Relaxed structures from a DFT study of these cases:
- bis(1-dimethylamino-2-propoxo)copper adsorbed on bare Cu(111)
- the reaction Cu(dmap)2 → Cu(dmap)* + dmap* (Cu(dmap)2 = bis(1-dimethylamino-2-propoxo)copper) on bare Cu(111)
- the reaction Cu(dmap)2 → C10H23CuN2O2* + H* (by C-H scission; Cu(dmap)2 = bis(1-dimethylamino-2-propoxo)copper) on bare Cu(111)

They can include metastable forms and reference structures, such as a clean host or a free molecule. Learned potentials proposed many of the starting structures, and made any amorphous part.

A slab (C10Cu109H24N2O2), relaxed in r2SCAN+rVV10 with the first 54 atoms held:
147
Lattice="13.0813 0 0 -6.5407 11.3288 0 0 0 30" pbc="T T F"
Cu 2.907 0 6
Cu 7.267 0 6
Cu 11.628 0 6
Cu 0.727 1.259 6
Cu 5.087 1.259 6
Cu 9.448 1.259 6
Cu -1.454 2.518 6
Cu 2.907 2.518 6
Cu 7.267 2.518 6
Cu 0.727 3.776 6
Cu 5.087 3.776 6
Cu 9.448 3.776 6
Cu -1.454 5.035 6
Cu 2.907 5.035 6
Cu 7.267 5.035 6
Cu -3.634 6.294 6
Cu 0.727 6.294 6
Cu 5.087 6.294 6
Cu -1.454 7.552 6
Cu 2.907 7.552 6
Cu 7.267 7.552 6
Cu -3.634 8.811 6
Cu 0.727 8.811 6
Cu 5.087 8.811 6
Cu -5.814 10.07 6
Cu -1.454 10.07 6
Cu 2.907 10.07 6
Cu 1.454 0 8.056
Cu 5.814 0 8.056
Cu 10.174 0 8.056
Cu -0.727 1.259 8.056
Cu 3.634 1.259 8.056
Cu 7.994 1.259 8.056
Cu 1.454 2.518 8.056
Cu 5.814 2.518 8.056
Cu 10.174 2.518 8.056
Cu -0.727 3.776 8.056
Cu 3.634 3.776 8.056
Cu 7.994 3.776 8.056
Cu -2.907 5.035 8.056
Cu 1.454 5.035 8.056
Cu 5.814 5.035 8.056
Cu -0.727 6.294 8.056
Cu 3.634 6.294 8.056
Cu 7.994 6.294 8.056
Cu -2.907 7.552 8.056
Cu 1.454 7.552 8.056
Cu 5.814 7.552 8.056
Cu -5.087 8.811 8.056
Cu -0.727 8.811 8.056
Cu 3.634 8.811 8.056
Cu -2.907 10.07 8.056
Cu 1.454 10.07 8.056
Cu 5.814 10.07 8.056
Cu 8.714 0.001 10.091
Cu 2.175 1.258 10.088
Cu 6.541 1.259 10.098
Cu 10.898 1.261 10.094
Cu 0 2.512 10.091
Cu 4.36 2.513 10.083
Cu 8.729 2.519 10.097
Cu -2.161 3.798 10.148
Cu 2.197 3.803 10.133
Cu 6.55 3.771 10.086
Cu -0.016 5.031 10.109
Cu 4.355 5.04 10.14
Cu 8.728 5.03 10.085
Cu -2.173 6.269 10.107
Cu 2.21 6.28 10.119
Cu 6.534 6.289 10.107
Cu -4.356 7.552 10.082
Cu 0.003 7.562 10.06
Cu 4.357 7.554 10.116
Cu -2.192 8.828 10.065
Cu 2.17 8.804 10.116
Cu 6.526 8.808 10.119
Cu -4.371 10.078 10.089
Cu -0.001 10.07 10.105
Cu 4.36 10.057 10.119
Cu -2.181 11.327 10.099
Cu 6.534 11.328 10.094
Cu 0.743 6.305 12.045
Cu -1.505 7.6 12.02
Cu 7.259 0.002 12.143
Cu 11.628 0.016 12.141
Cu 5.092 1.241 12.136
Cu 0.731 1.251 12.132
Cu 9.449 1.265 12.138
Cu 2.921 2.475 12.107
Cu 7.281 2.5 12.139
Cu 11.631 2.502 12.137
Cu 0.725 3.747 12.096
Cu 5.121 3.724 12.095
Cu 9.441 3.768 12.136
Cu 7.294 5.01 12.125
Cu 9.425 6.293 12.113
Cu 7.308 7.558 12.121
Cu -3.649 8.826 12.116
Cu -5.808 10.083 12.141
Cu 2.879 10.117 12.119
Cu -3.638 11.322 12.139
Cu 5.16 6.238 12.153
Cu 2.83 7.592 12.156
Cu 0.682 8.821 12.21
Cu 5.112 8.864 12.203
Cu -1.466 10.079 12.152
Cu -1.46 5.039 12.328
Cu 2.919 4.988 12.331
O 4.3 7.449 13.497
Cu -0.224 7.315 13.956
O -1.071 5.499 14.227
H 2.005 3.202 14.645
N 3.084 5.01 14.587
H 4.348 3.339 14.69
H 5.198 4.887 14.659
H 1.001 4.665 14.754
H 2.023 6.791 14.797
H -2.953 6.096 14.855
C 4.093 7.33 14.893
H -2.873 8.265 14.935
H 10.257 3.643 14.996
H 2.844 9.079 15.029
C 1.944 4.208 15.065
C 4.323 4.368 15.053
C 2.958 6.354 15.18
H -1.812 9.652 15.168
C -2.036 5.621 15.25
H 5.026 6.961 15.341
H 4.569 9.393 15.265
C 3.762 8.691 15.482
C -2.149 8.715 15.614
C -2.405 4.255 15.799
N -0.996 7.819 15.799
H -1.514 3.748 16.181
H 1.964 4.136 16.165
H 4.365 4.362 16.153
H 2.865 6.252 16.276
C -1.434 6.509 16.338
H 0.289 9.407 16.265
H 9.935 4.328 16.599
H 3.63 8.634 16.565
H -2.633 8.919 16.58
H -0.546 6.001 16.728
C -0.031 8.459 16.7
H 0.841 7.816 16.823
H -2.139 6.663 17.168
H -0.477 8.649 17.686

A slab (C10Cu109H24N2O2), relaxed in r2SCAN+rVV10 with the first 54 atoms held:
147
Lattice="13.0813 0 0 -6.5407 11.3288 0 0 0 30" pbc="T T F"
Cu 2.907 0 6
Cu 7.267 0 6
Cu 11.628 0 6
Cu 0.727 1.259 6
Cu 5.087 1.259 6
Cu 9.448 1.259 6
Cu -1.454 2.518 6
Cu 2.907 2.518 6
Cu 7.267 2.518 6
Cu 0.727 3.776 6
Cu 5.087 3.776 6
Cu 9.448 3.776 6
Cu -1.454 5.035 6
Cu 2.907 5.035 6
Cu 7.267 5.035 6
Cu -3.634 6.294 6
Cu 0.727 6.294 6
Cu 5.087 6.294 6
Cu -1.454 7.552 6
Cu 2.907 7.552 6
Cu 7.267 7.552 6
Cu -3.634 8.811 6
Cu 0.727 8.811 6
Cu 5.087 8.811 6
Cu -5.814 10.07 6
Cu -1.454 10.07 6
Cu 2.907 10.07 6
Cu 1.454 0 8.056
Cu 5.814 0 8.056
Cu 10.174 0 8.056
Cu -0.727 1.259 8.056
Cu 3.634 1.259 8.056
Cu 7.994 1.259 8.056
Cu 1.454 2.518 8.056
Cu 5.814 2.518 8.056
Cu 10.174 2.518 8.056
Cu -0.727 3.776 8.056
Cu 3.634 3.776 8.056
Cu 7.994 3.776 8.056
Cu -2.907 5.035 8.056
Cu 1.454 5.035 8.056
Cu 5.814 5.035 8.056
Cu -0.727 6.294 8.056
Cu 3.634 6.294 8.056
Cu 7.994 6.294 8.056
Cu -2.907 7.552 8.056
Cu 1.454 7.552 8.056
Cu 5.814 7.552 8.056
Cu -5.087 8.811 8.056
Cu -0.727 8.811 8.056
Cu 3.634 8.811 8.056
Cu -2.907 10.07 8.056
Cu 1.454 10.07 8.056
Cu 5.814 10.07 8.056
Cu -4.323 7.555 10.048
Cu 2.165 1.252 10.107
Cu 6.538 1.264 10.082
Cu 10.922 1.251 10.119
Cu -0.004 2.508 10.074
Cu 4.356 2.513 10.091
Cu 8.72 2.526 10.075
Cu -2.175 3.77 10.102
Cu 2.167 3.766 10.105
Cu 6.539 3.795 10.125
Cu 0.005 5.019 10.107
Cu 4.354 5.037 10.102
Cu 8.691 5.044 10.133
Cu -2.166 6.286 10.087
Cu 2.177 6.293 10.082
Cu 6.523 6.27 10.089
Cu 0.01 7.551 10.087
Cu 4.368 7.567 10.116
Cu -2.165 8.814 10.087
Cu 2.194 8.833 10.129
Cu 6.535 8.821 10.079
Cu -4.385 10.069 10.125
Cu 0 10.069 10.085
Cu -2.185 11.323 10.089
Cu 2.195 11.314 10.118
Cu 4.354 10.073 10.168
Cu 6.52 11.323 10.164
Cu 7.378 7.507 11.958
Cu 7.232 0.003 12.095
Cu 5.079 1.248 12.129
Cu 9.424 1.319 12.077
Cu 2.923 2.508 12.134
Cu 7.259 2.505 12.103
Cu 5.058 3.75 12.121
Cu 9.459 3.784 12.127
Cu 2.883 5.022 12.127
Cu -1.452 5.057 12.137
Cu -3.584 6.291 12.125
Cu 0.724 6.288 12.13
Cu 5.05 6.282 12.143
Cu 2.881 7.523 12.11
Cu -1.436 7.554 12.137
Cu -3.589 8.802 12.115
Cu 0.702 8.801 12.122
Cu -1.455 10.07 12.137
Cu -3.629 11.326 12.133
Cu 0.729 1.275 12.173
Cu -1.444 2.547 12.174
Cu 0.728 3.776 12.184
Cu 5.113 8.739 12.158
Cu -5.783 10.051 12.203
Cu 11.562 0.03 12.275
Cu 7.285 5.019 12.276
Cu 2.865 10.059 12.274
H 0.004 2.543 13.122
O 6.255 9.21 13.862
O 6.38 5.43 14.097
Cu 6.445 7.329 14.139
C 4.568 10.94 14.233
N 3.196 10.319 14.323
H 8.848 0.897 14.422
H 0.566 0.444 14.551
H 7.764 3.151 14.638
H 3.792 8.311 14.639
H 11.055 0.583 14.732
H -3.508 7.437 14.804
C 5.708 10.144 14.827
H 6.028 2.909 14.896
H 2.087 8.662 14.932
H 1.24 10.883 14.863
C 2.26 11.265 14.944
H 8.782 5.365 15.117
C 3.1 9.047 15.054
C 6.922 3.39 15.298
C -6.271 11.061 15.329
C 6.73 4.89 15.368
H -5.386 10.484 15.597
C -3.98 7.729 15.746
H -4.132 8.807 15.727
H 5.359 9.541 15.676
C 7.995 5.588 15.846
N 7.813 7.048 15.88
H 9.059 0.092 16.002
H 5.9 5.105 16.06
H 3.305 9.183 16.126
H -0.064 0.296 16.204
H 7.126 2.978 16.29
H -3.305 7.478 16.578
H 8.317 5.211 16.829
C 7.145 7.473 17.11
H 6.997 8.553 17.086
H 6.17 6.99 17.197
H 7.742 7.22 18

A slab (C10Cu109H24N2O2), relaxed in r2SCAN+rVV10 with the first 54 atoms held:
147
Lattice="13.0813 0 0 -6.5407 11.3288 0 0 0 30" pbc="T T F"
Cu 2.907 0 6
Cu 7.267 0 6
Cu 11.628 0 6
Cu 0.727 1.259 6
Cu 5.087 1.259 6
Cu 9.448 1.259 6
Cu -1.454 2.518 6
Cu 2.907 2.518 6
Cu 7.267 2.518 6
Cu 0.727 3.776 6
Cu 5.087 3.776 6
Cu 9.448 3.776 6
Cu -1.454 5.035 6
Cu 2.907 5.035 6
Cu 7.267 5.035 6
Cu -3.634 6.294 6
Cu 0.727 6.294 6
Cu 5.087 6.294 6
Cu -1.454 7.552 6
Cu 2.907 7.552 6
Cu 7.267 7.552 6
Cu -3.634 8.811 6
Cu 0.727 8.811 6
Cu 5.087 8.811 6
Cu -5.814 10.07 6
Cu -1.454 10.07 6
Cu 2.907 10.07 6
Cu 1.454 0 8.056
Cu 5.814 0 8.056
Cu 10.174 0 8.056
Cu -0.727 1.259 8.056
Cu 3.634 1.259 8.056
Cu 7.994 1.259 8.056
Cu 1.454 2.518 8.056
Cu 5.814 2.518 8.056
Cu 10.174 2.518 8.056
Cu -0.727 3.776 8.056
Cu 3.634 3.776 8.056
Cu 7.994 3.776 8.056
Cu -2.907 5.035 8.056
Cu 1.454 5.035 8.056
Cu 5.814 5.035 8.056
Cu -0.727 6.294 8.056
Cu 3.634 6.294 8.056
Cu 7.994 6.294 8.056
Cu -2.907 7.552 8.056
Cu 1.454 7.552 8.056
Cu 5.814 7.552 8.056
Cu -5.087 8.811 8.056
Cu -0.727 8.811 8.056
Cu 3.634 8.811 8.056
Cu -2.907 10.07 8.056
Cu 1.454 10.07 8.056
Cu 5.814 10.07 8.056
Cu 4.348 0.002 10.102
Cu 2.18 1.251 10.108
Cu 6.544 1.253 10.096
Cu 10.9 1.255 10.093
Cu 0.003 2.535 10.106
Cu 4.361 2.528 10.089
Cu 8.72 2.512 10.097
Cu 2.176 3.781 10.083
Cu 6.541 3.772 10.097
Cu 10.896 3.77 10.091
Cu -0.003 5.041 10.086
Cu 4.343 5.036 10.119
Cu 8.717 5.031 10.092
Cu -2.177 6.295 10.09
Cu 2.183 6.3 10.09
Cu 6.542 6.29 10.09
Cu 0.012 7.546 10.103
Cu -4.348 7.566 10.129
Cu 4.363 7.551 10.093
Cu -2.195 8.81 10.102
Cu 2.167 8.812 10.117
Cu 6.548 8.819 10.117
Cu -4.352 10.06 10.133
Cu 0.005 10.07 10.079
Cu 4.354 10.068 10.098
Cu 2.179 11.325 10.105
Cu 6.547 11.315 10.114
Cu 11.611 0.002 12.134
Cu 0.7 1.298 12.115
Cu 5.105 1.288 12.111
Cu 9.443 1.254 12.141
Cu 2.918 2.53 12.114
Cu 7.268 2.516 12.139
Cu 11.615 2.515 12.137
Cu 5.09 3.785 12.142
Cu 9.439 3.759 12.134
Cu -1.476 5.014 12.106
Cu 7.264 5.024 12.137
Cu 5.084 6.295 12.139
Cu 9.447 6.258 12.129
Cu -1.435 7.513 12.129
Cu 7.254 7.515 12.119
Cu 2.917 7.575 12.128
Cu 5.076 8.81 12.135
Cu -1.426 10.095 12.082
Cu 2.899 10.073 12.148
Cu 0.729 11.327 12.149
Cu 2.922 0.061 12.165
Cu 0.721 3.78 12.176
Cu 2.912 5.045 12.181
Cu 0.733 6.294 12.157
Cu 0.707 8.81 12.193
Cu 7.233 10.072 12.187
Cu -3.563 8.727 12.259
H 1.446 5.042 13.089
O -4.304 10.078 13.567
Cu -1.03 8.9 14.074
H 4.046 0.491 14.41
H -1.236 5.405 14.507
H 9.546 5.682 14.594
H 6.463 9.945 14.864
C -4.483 10.2 14.969
H 7.362 8.441 15.101
H 5.64 0.555 15.16
H -4.578 11.272 15.195
C 4.609 0.234 15.308
O 0.119 7.688 15.285
H 1.553 4.884 15.432
C 7.314 9.497 15.383
N -1.956 10.112 15.537
C -1.065 5.634 15.577
C 0.172 6.499 15.586
C 9.618 5.663 15.686
H 2.306 6.491 15.659
H -3.306 8.526 15.666
C -3.337 9.613 15.789
C 1.469 5.853 15.933
H 9.551 4.612 16.015
H -0.861 4.667 16.072
H 8.764 6.208 16.094
N -2.23 6.307 16.11
H 4.182 0.772 16.168
H 7.142 9.571 16.459
H -0.115 10.095 16.566
H -3.587 9.826 16.841
C -1.16 9.846 16.75
H 1.484 5.653 17.01
H -1.233 8.792 17.002
C -2.16 6.365 17.561
H -1.535 10.448 17.589
H -1.221 6.825 17.878
H -2.986 6.969 17.944
H -2.22 5.363 18.021

A slab (C10Cu109H24N2O2), relaxed in r2SCAN+rVV10 with the first 54 atoms held:
147
Lattice="13.0813 0 0 -6.5407 11.3288 0 0 0 30" pbc="T T F"
Cu 2.907 0 6
Cu 7.267 0 6
Cu 11.628 0 6
Cu 0.727 1.259 6
Cu 5.087 1.259 6
Cu 9.448 1.259 6
Cu -1.454 2.518 6
Cu 2.907 2.518 6
Cu 7.267 2.518 6
Cu 0.727 3.776 6
Cu 5.087 3.776 6
Cu 9.448 3.776 6
Cu -1.454 5.035 6
Cu 2.907 5.035 6
Cu 7.267 5.035 6
Cu -3.634 6.294 6
Cu 0.727 6.294 6
Cu 5.087 6.294 6
Cu -1.454 7.552 6
Cu 2.907 7.552 6
Cu 7.267 7.552 6
Cu -3.634 8.811 6
Cu 0.727 8.811 6
Cu 5.087 8.811 6
Cu -5.814 10.07 6
Cu -1.454 10.07 6
Cu 2.907 10.07 6
Cu 1.454 0 8.056
Cu 5.814 0 8.056
Cu 10.174 0 8.056
Cu -0.727 1.259 8.056
Cu 3.634 1.259 8.056
Cu 7.994 1.259 8.056
Cu 1.454 2.518 8.056
Cu 5.814 2.518 8.056
Cu 10.174 2.518 8.056
Cu -0.727 3.776 8.056
Cu 3.634 3.776 8.056
Cu 7.994 3.776 8.056
Cu -2.907 5.035 8.056
Cu 1.454 5.035 8.056
Cu 5.814 5.035 8.056
Cu -0.727 6.294 8.056
Cu 3.634 6.294 8.056
Cu 7.994 6.294 8.056
Cu -2.907 7.552 8.056
Cu 1.454 7.552 8.056
Cu 5.814 7.552 8.056
Cu -5.087 8.811 8.056
Cu -0.727 8.811 8.056
Cu 3.634 8.811 8.056
Cu -2.907 10.07 8.056
Cu 1.454 10.07 8.056
Cu 5.814 10.07 8.056
Cu 4.356 -0.001 10.095
Cu 8.711 0.004 10.08
Cu 2.174 1.247 10.086
Cu 10.91 1.237 10.129
Cu 6.536 1.262 10.096
Cu 0.001 2.503 10.078
Cu 4.356 2.515 10.091
Cu 8.72 2.526 10.083
Cu -2.182 3.779 10.082
Cu 2.188 3.782 10.117
Cu 6.542 3.78 10.093
Cu 0.004 5.028 10.09
Cu 4.357 5.044 10.124
Cu 8.721 5.046 10.087
Cu -2.168 6.294 10.092
Cu 2.189 6.291 10.116
Cu 6.514 6.281 10.088
Cu 4.353 7.544 10.117
Cu -4.33 7.554 10.057
Cu 0.005 7.558 10.091
Cu -2.171 8.819 10.09
Cu 2.187 8.798 10.115
Cu 6.544 8.821 10.095
Cu -4.39 10.067 10.135
Cu 0 10.078 10.089
Cu 4.365 10.087 10.137
Cu 6.52 11.304 10.186
Cu 7.354 7.502 12.002
Cu 2.922 0.004 12.13
Cu 7.253 0.01 12.137
Cu 0.743 1.281 12.118
Cu 5.089 1.251 12.143
Cu 9.404 1.275 12.093
Cu -1.451 2.55 12.085
Cu 2.914 2.489 12.135
Cu 7.266 2.522 12.141
Cu 5.109 3.734 12.11
Cu 0.707 3.763 12.127
Cu 9.445 3.782 12.115
Cu -1.458 5.034 12.137
Cu 7.287 5.022 12.139
Cu -3.601 6.281 12.131
Cu 0.677 6.292 12.104
Cu -1.451 7.556 12.142
Cu -3.594 8.793 12.117
Cu 0.693 8.832 12.134
Cu 5.085 8.82 12.1
Cu -1.455 10.076 12.136
Cu 2.873 10.098 12.116
Cu 2.869 4.951 12.169
Cu 5.174 6.294 12.223
Cu 2.844 7.631 12.185
Cu -5.785 10.064 12.265
Cu 11.588 0.045 12.363
O 3.543 6.279 13.511
Cu 6.235 7.649 14.056
O 6.846 9.501 14.122
H 0.401 0.962 14.537
H 9.898 1.652 14.528
H 11.508 2.399 14.544
N 11.509 0.29 14.627
H 4.941 4.68 14.752
H 7.193 4.874 14.767
H -4.093 10.969 14.824
H 1.34 6.006 14.91
C 3.481 6.215 14.93
H 3.122 10.665 14.86
C 10.902 1.587 14.957
H 2.215 4.475 15.041
H 4.521 9.587 14.955
C 12.881 0.301 15.178
C 4.142 10.569 15.238
H 3.476 7.251 15.305
C 7.007 10.266 15.292
C 2.205 5.52 15.368
C 4.712 5.486 15.458
N 5.919 6.339 15.588
C -4.602 10.436 15.635
C 7.11 5.471 15.677
H -4.127 9.459 15.74
H 8.005 6.086 15.77
H 10.836 1.714 16.048
H 6.518 9.733 16.121
H -0.218 0.748 16.187
H 4.127 10.666 16.335
H 4.504 5.03 16.437
H 7.031 4.804 16.547
H 2.094 5.552 16.455
H -4.465 11.001 16.562
C 5.826 7.127 16.83
H 4.964 7.792 16.793
H 6.73 7.725 16.944
H 5.727 6.463 17.7
